Computed values

With DFT-PBE, we obtain for the (010) orthorhombic CoFe surface (space group Cmme, #67) (d_slab = 6.0 Å) an electron work function of 4.83 eV. Calculations on orthorhombic Au₂PbP₂ (space group Cmcm, #63) with DFT-PBEsol yield an E_form of -0.15 eV atom⁻¹. With hybrid DFT (HSE06), we obtain for the (112̄0) trigonal Si₂GeSn surface (space group P3m1, #156) (hydrogen-terminated film, 8.2 Å thick) an E_vac − E_CBM of 3.10 eV. With PW91, we obtain for hexagonal TaSnS₂ (space group P6₃/mmc, #194) (remark: doubtful) an electronic density of states near the Fermi level (within about 0.4 eV) of 0.252 states/eV per atom.